## PuTe (Pm-3m)
DFT (PBEsol) results
θD from elastic constants: 200.5 K

## D022 Pd₃Ta
DFT (PBEsol) results
θD from elastic constants: 363.3 K

## AlAuGeSe₄ (No. 82)
DFT-LDA results
θD from elastic constants: 205.5 K

## Mg₅O₆V (No. 12)
r2SCAN meta-GGA results
θD from elastic constants: 896.6 K

## Au₃Cu₂Sb (No. 65)
HSE12s results
θD from elastic constants: 172.5 K

## Ta₂V (No. 139)
HSE12 results
θD from elastic constants: 192.2 K

## Sc5Co4Sn (P4/mmm)
DFT-LDA results
θD from elastic constants: 387.6 K

## Ni₅Ti (No. 194)
MEAM (force field) results
θD from elastic constants: 419.9 K

## FeLuSi (No. 62)
r2SCAN meta-GGA results
θD from elastic constants: 353.6 K

## Br₃InK (No. 146)
DFT (PBEsol) results
θD from elastic constants: 123.2 K

## ScSe₄Tl₂Y (No. 10)
HSE06 hybrid DFT results
θD from elastic constants: 218.8 K

## Bi₂La (No. 65)
SevenNet-l3i5 (machine-learned potential) results
θD from elastic constants: 131.2 K

## Br₄Na₂Sn (No. 65)
DFT (PBEsol) results
θD from elastic constants: 150.7 K

## GeSc₄Se₃ (No. 65)
HISS results
θD from elastic constants: 410.6 K

## FeNbTa (No. 69)
DFT (PBEsol) results
θD from elastic constants: 301.4 K

## As₂TaW (No. 44)
r2SCAN meta-GGA results
θD from elastic constants: 396.4 K